Q: What does rev-vdW-DF2 give for HCO on ruthenium(10-15) with a chd precoverage of 1.2 per nm² (1.69 nm² cell, chd: 1,3-cyclohexadiene) (remark: this method missed its lab check on clean surfaces; the clean surface's cell may differ in width)?
A: The change in adsorbate binding energy from the clean surface (positive = weakened, negative = strengthened) is 0.24 eV.

Task: estimate the harmonic transition-state theory on optB88-vdW//rev-vdW-DF2 result for the reaction CH2C(CH)CH* → CH2CCH* + CH* on Al/Ru-terminated RuAl(110) (remark: the same calculation in rev-vdW-DF2 missed its lab check on barriers).
Answer: log10 of the forward rate coefficient in s⁻¹ at 200 °C 10.8, log10 of the forward rate coefficient in s⁻¹ at 300 °C 11.2, log10 of the forward rate coefficient in s⁻¹ at 400 °C 11.5 and log10 kb (s⁻¹ per site, unit coverages) at 300 °C 3.8

Task: estimate the r²SCAN result for an O atom (bonded to 1 In and 2 Ga; 2.91 Å from the defect) at an O vacancy (charge +2; the missing O was bonded to 3 In and 1 Ga; nearest metals In at 2.4 Å, In at 2.5 Å, Ga at 2.7 Å, In at 2.7 Å and Ga at 3.2 Å) in amorphous In-Ga oxide (In:Ga = 1:1) (remark: not checked against measurements; a learned potential made the glass; the structure isn't a minimum in HSE06; without the cell's charged background, about 0.2 eV higher per unit of positive charge; with the core hole its sign may differ).
Answer: O 1s binding energy shift in the initial-state approximation, relative to the O mean in the pristine film 0.93 eV and defect-induced initial-state shift in the O 1s binding energy of the same atom 0.28 eV

Task: estimate the PBEsol on HSE06 geometries result for Mn on Ga's site next to P on N's site in wurtzite GaN (P63mc) (charge +1, spin 3/2, about Cs symmetry, nucleus: Ga with 4 N at 1.92 to 1.99 Å, 2.92 Å from the atom with the most spin).
Answer: e²qQ/h for ⁶⁹Ga 17.0 MHz and net unpaired spin inside the atomic Voronoi polyhedron 0.007 electrons

Task: estimate the HSE06-D3(BJ)//r2SCAN+rVV10 result for the reaction PH3(g) → PH2* + H* (dissociative adsorption; PH2 goes to the Al atom and H to the N atom) at two top atoms that face each other across a trough (bare Al and bare N) on adsorbate-free AlN(10-10) (1.23 nm² cell) (remark: not checked against measurements).
Answer: reactant adsorption energy (negative if bound) -1.28 eV and energy change on forming the product from the separated reactants -2.04 eV

Q: What does ωB97M-V//PBE0-D3(BJ) give for gaseous NiCp(NO) (remark: spin-contaminated)?
A: The energy of the triplet relative to the broken-symmetry singlet is 90.8 kJ/mol.

Task: estimate the HSE result for La_Zr–H_i in monoclinic zirconia (No. 14) (charge -1, spin 1/2, about C1 symmetry, nucleus: Zr with 7 O at 2.04 to 2.26 Å, 3.34 Å from the atom with the most spin) (remark: this charge is never the stable one).
Answer: net unpaired spin inside the atomic Voronoi polyhedron 0.051 electrons, local s-channel spin population (PAW-sphere projection) 0.004 electrons and d-orbital spin population in the atom's PAW sphere 0.033 electrons

Q: What does DD-PBE0 + transition-state theory with r2SCAN prefactors give for one F atom replacing one O atom in amorphous In-Zn oxide (In:Zn atomic ratio 2:1) (mean over sites) (remark: a learned potential made the glass; not checked against measurements; a lower hop is often missed; one hop doesn't show how mobile it is)?
A: The log₁₀ of the minimum-barrier F site-to-site hop rate (per s), charge +1, at 100 °C is -3.8, the log₁₀ of the minimum-barrier F site-to-site hop rate (per s), charge +1, at 250 °C is 1.2 and the log₁₀ of the minimum-barrier F site-to-site hop rate (per s), charge +1, at 400 °C is 3.9.

Q: What does LDA give for a TiO2/HfO2 superlattice (anatase structure, (001) orientation) (2 and 1 cation planes in turn, stress-free, space group C2/c, the ideal anatase cell's axes a ≤ b, single domain at 0 K and fixed strain) (remark: the same calculation in r2SCAN+rVV10 missed its lab check)?
A: The effective dielectric permittivity across the layers for a field swing of ±1 MV/cm is 20.1, the induced dipole moment per unit volume perpendicular to the layers at 1 MV/cm is 1.69 μC/cm2 and the energy-storage density W at E = 1 MV/cm (E ⊥ layers) is 0.84 J/cm³.

Task: estimate the r2SCAN+rVV10//rev-vdW-DF2 result for the reaction Mo((CH3)3CN)2(N(CH3)2)2* → Mo(CH3C(CH2)(CH3)N)((CH3)3CN)(N(CH3)2)2* + H* on Mo/Si-terminated tetragonal MoSi2(110) (remark: the same calculation in rev-vdW-DF2 missed its lab check).
Answer: activation energy from the adsorbed reactant 0.95 eV and ETS − E(gas-phase reactant) -2.36 eV

Q: What does HSE give for N_O–V_O in theta-alumina (charge 0, spin 1/2, on the O site with 3 Al at a mean 1.83 Å and the O site with 4 Al at a mean 1.93 Å, about Cs symmetry, nucleus: O with 3 Al at 1.76 to 1.88 Å, 3.19 Å from the atom with the most spin, mean of 2 alike) (remark: this charge is never the stable one)?
A: The ¹⁷O HFC principal value Aii (lowest in magnitude) is -10.0 MHz, the ¹⁷O A-tensor eigenvalue of intermediate magnitude is -10.2 MHz, the ¹⁷O A-tensor eigenvalue of largest magnitude is -17.3 MHz and the core spin-polarisation contribution to A_iso(¹⁷O) is 1.64 MHz.

Q: What does r²SCAN give for the point defect Ag_i in bixbyite scandium oxide (remark: the guest may have taken a host atom's site)?
A: The nearest-neighbour Ag–O distance, charge state -1 is 2.22 angstrom.

Q: What does r2SCAN+rVV10 with HSE06 band edges give for the point defect Ag_Sb in monoclinic BiSbTe3 (No. 10) (an ordered alloy, in the growth that favours it most, with chemical potentials relative to the elements of -0.12 eV for Ag and -0.33 eV for Sb) (remark: an unsure finite-size correction; not checked against measurements)?
A: The defect formation energy at the valence band maximum (q = -2) is 0.67 eV and the midgap formation energy is 0.06 eV.

Q: What does PBEsol ΔSCF on r2SCAN+rVV10 geometries give for a C atom (in C4F2; bonded to F and 2 C, and to Ta of the surface) of reacted hexafluorobutadiene (split into 4 × F (on Ta) and C4F2 (on Ta)) on bare Ta(110) (coverage 0.81 per nm²) (remark: its lab check passed, but had no case like this; other products may be lower)?
A: The EB(C 1s) (EF = 0, calibrated to one experimental line) is 286.09 eV.

Q: What does G0W0@ωB97X-D3(BJ)//ωB97X-D3(BJ) give for gaseous InMeEt (name: ethyl(methyl)indium) (remark: not checked against measurements)?
A: The EB of occupied level 1 (numbered from the HOMO, degenerate levels grouped) is 6.8 eV, the EB of occupied level 2 (numbered from the HOMO, degenerate levels grouped) is 8.6 eV, the EB of occupied level 3 (numbered from the HOMO, degenerate levels grouped) is 9.2 eV, the EB of occupied level 4 (numbered from the HOMO, degenerate levels grouped) is 11.7 eV, the EB of occupied level 5 (numbered from the HOMO, degenerate levels grouped) is 12.3 eV and the EB of occupied level 6 (numbered from the HOMO, degenerate levels grouped) is 12.5 eV.

Task: estimate the r2SCAN+rVV10 result for monoclinic Hf0.5Zr0.5O2 (P21/c) alloyed with Mg and Ta at 3.12% and 6.25% of the metal sites, respectively (stress-free, one quasi-random Zr15Hf14Ta2MgO64 cell) (remark: not checked against measurements).
Answer: K_VRH 177 GPa and VRH shear modulus 96 GPa

Q: What does r²SCAN give for Cu-segregated Mo(110)/3C-SiC(111) coincidence interface, Si-terminated (substituting on the most compressed Mo site, one solute atom per 0.84 nm², matched at 6:5 surface cells, rotated by 19.5°, SiC strained by 2.3% and 0.2%) (remark: not checked against measurements; an idealized interface, with no sites tried inside the SiC)?
A: The segregation energy relative to a substitutional site in bulk Mo (negative = favorable segregation) is -0.13 eV.

Q: What does r2SCAN-D4/SMD//B3LYP-D4 with 12 explicit outer waters give for the acid dissociation [Pt(C2H7NO)(H2O)2]²⁺ ⇌ [Pt(C2H6NO)(H2O)2]⁺ + H⁺ in water (ligand, in any protonation state: ethanolamine) (remark: the same calculation in ωB97M-V/SMD missed its lab check; the method's mean absolute error on like measurements is 2.6 log units)?
A: The acidity constant pK_a at 25 °C is 1.6.

Q: What does HSE06-D3//r2SCAN+rVV10 give for Ti(OiPr)4 adsorbed on bare rutile TiO2(110) (coverage 0.65 per nm², reacted: split into TiC9H21O3 (on O and Ti) and C3H7O (on Ti), 1 Ti-O bond opened) (remark: not checked against measurements; depends on the slab's thickness; other products may be lower)?
A: The reactive chemisorption energy, gas-phase reference (negative = exothermic) is -3.65 eV.

Q: What does r2SCAN+rVV10 give for the etch step (*Ge)(*GeF)2GeF + Br2(g) → (*Ge)(*GeF)GeBrF + *GeBrF (Br2 breaking the Ge-Ge chain bond) on Ge(110), with one F on each top Ge atom (1.36 nm² cell)?
A: The Ge-Br distance at the transition state (a bond that the reaction forms, shorter of two) is 2.56 Å, the Ge-Br distance at the transition state (a bond that the reaction forms, longer of two) is 2.76 Å, the Br–Br distance at the saddle point, bond broken by the reaction is 2.56 angstrom, the Ge–Ge distance at the saddle point, bond broken by the reaction is 2.67 angstrom and the lower bound on the imaginary-mode wavenumber of the transition state is 217 cm-1.

Q: What does DD-PBE0 on HSE06 geometries give for W_Hf–H_i in ordered Hf0.5Zr0.5O2 (No. 7) (polar orthorhombic phase, Hf and Zr in alternate (001) planes, charge 0, spin 1/2, about C1 symmetry, nucleus: W with 1 H at 1.65 Å and 7 O at 2.05 to 2.22 Å, part of the defect and with the most spin)?
A: The net unpaired spin inside the atomic Voronoi polyhedron is 0.783 electrons.

Q: What does DD-PBE0 on HSE06 geometries give for C_O–Ta_Hf in monoclinic hafnium oxide (No. 14) (charge -2, spin 1/2, on the O site with 4 Hf at a mean 2.20 Å, about C1 symmetry, nucleus: Hf with 6 O at 2.06 to 2.27 Å and 1 C at 2.19 Å, 3.42 Å from the atom with the most spin)?
A: The net unpaired spin inside the atomic Voronoi polyhedron is 0.021 electrons.

Q: What does r2SCAN ΔSCF give for an O atom (neighbours Ga at 1.86 Å (which has 4 O), Zn at 1.96 Å (4 O), Zn at 2.04 Å (4 O), Zn at 2.05 Å (2 O); 2.43 Å from the defect) at an O vacancy with one H 2.6 Å away (charge -1; as H on metal; the missing O was bonded to 1 Ga and 2 Zn; the metals nearest to the vacant site are Zn at 1.4 Å, Zn at 1.5 Å, Zn at 1.8 Å, Ga at 2.5 Å and Zn at 2.9 Å) in Ga-Zn-O in the amorphous phase (Ga:Zn at. ratio 1:5) (remark: not checked against measurements; a learned potential made the glass; it may ionize in a larger cell; metals trap two of the electrons, and in HSE06 such forms are almost never as stable as charge +1; without the cell's charged background, about 0.2 eV higher per unit of positive charge)?
A: The O 1s XPS binding energy shift vs. the mean over O atoms in the defect-free film is 0.93 eV.

Q: What does r²SCAN give for O-deficient monoclinic Hf0.75Zr0.25O2 (P21/c) with 6.25% of O sites vacant and uncompensated (stress-free, one quasi-random Hf24Zr8O60 cell) (remark: not checked against measurements)?
A: The energy relative to the polar orthorhombic Pca2_1 phase is -42.0 meV per formula unit.

Task: estimate the r2SCAN ΔSCF on HSE06 geometries result for a Si atom (bonded to 4 O at 1.61 to 1.63 Å; 2.9 Å from the defect's centre; 5.3 Å into the amorphous SiO2 from the interface at the N face (000-1) of GaN) at an O vacancy (charge +2; 2.7 Å into the amorphous SiO2 from the interface at the N face (000-1) of GaN) in a stack of SiO2/GaN stack with interfaces on the polar GaN faces (remark: atoms' shifts narrowly missed their lab check; one small model of the interface; the frozen core made Si's shifts 12% too large in test molecules).
Answer: Si 2p core-level shift with respect to the mean binding energy in the interior of a-SiO2 without the defect 0.60 eV

Q: What does HSE give for Nb_Hf point defect close to the interface of amorphous HfO2 on amorphous SiO2 (0.2 Å into the amorphous HfO2 from interface 2, at a site bonded to 7 O) (remark: one site in one model)?
A: The net magnetic moment (spin only) in charge state -1 is 0.00 μB, the shortest bond distance from the Nb atom, to a neighbouring O, charge state -1 is 1.859 angstrom and the IAO partial charge on Nb (charge state -1) is 1.33 e.

Task: estimate the PBEsol on HSE06 geometries result for the point defect Ni_Mg in cubic MgO (magnesium oxide) (No. 225) (charge -1, spin 1/2, about D2h symmetry, nucleus: O with 5 Mg at 1.98 to 2.08 Å and 1 Ni at 2.26 Å, 2.26 Å from the atom with the most spin, mean of 2 alike) (remark: not a gapped ground state in this method).
Answer: isotropic hyperfine parameter a for ¹⁷O -0.58 MHz, anisotropic ¹⁷O hyperfine coupling constant b (A∥ = a + 2b) -2.77 MHz, nuclear quadrupole coupling constant of ¹⁷O -0.39 MHz and net unpaired spin inside the atomic Voronoi polyhedron 0.008 electrons

Task: estimate the r2SCAN on r2SCAN+rVV10 geometries result for an N atom (bonded to 2 C and P; one of 3 alike) of intact adsorbed P(NMe2)3 on bare Cu(111) (coverage 1.14 per nm²).
Answer: N Bader charge (ground state) -1.53 e and range of initial-state N 1s core-level shifts among like atoms (max − min) 0.08 eV

Q: What does DLPNO-CCSD(T)/CBS//B3LYP-D4 plus ωB97M-V/SMD solvation give for the aqueous reaction SiF2(CH3)(OSiH3) + HF → SiF3(CH3) + SiH3(OH) (undissociated molecules at 1 mol/L in pure water, no explicit solvent) (remark: checked against only a few measurements; the continuum hydrates HF too weakly)?
A: The Gibbs free energy of reaction at 25 °C is -21.4 kJ/mol.

Task: estimate the PBE0-D3(BJ)//ωB97X-D3(BJ) result for the gas-phase reaction Hf(CH3O)(MeCp)2(CH3) + SiH(NH2)3 → HfH(MeCp)2(CH3) + Si(NH2)3(OCH3) (second reactant: a molecular model of a hydride on nitride; surface modeled: silicon nitride) (remark: not checked against measurements).
Answer: reaction enthalpy ΔHr (298 K) 29.5 kJ/mol

Q: What does r²SCAN give for an O atom (bonded to 2 In and 1 Ga; 2.64 Å from the defect) at interstitial H (charge -1; as H on metal; nearest metals Ga at 1.6 Å, In at 2.9 Å, In at 3.1 Å, Zn at 3.2 Å and In at 3.3 Å) in a-InGaZnO (In:Ga:Zn = 10:1:1) (remark: such values missed their lab check; a learned potential made the glass; the structure isn't a minimum in HSE06; usually not the lowest form at this charge)?
A: The ¹⁷O quadrupolar coupling constant C_Q is 3.15 MHz and the electric-field-gradient (EFG) asymmetry η is 0.84.

Task: estimate the rev-vdW-DF2 result for ligand elimination from Al(N(CH3)2)3* to Al(N(CH3)2)2* + N(CH3)2* on the PF3-covered (3.7 per nm²) Al/Ni-terminated (110) face of NiAl (1.64 nm² cell).
Answer: aluminum-nitrogen distance in the activated complex (bond being broken) 3.50 angstrom, transition-state imaginary-mode wavenumber with immobile slab atoms, sign dropped 26 cm-1, net Bader charge on the adsorbate in the activated complex -0.12 e and zero-point energy correction to the forward activation energy -0.05 eV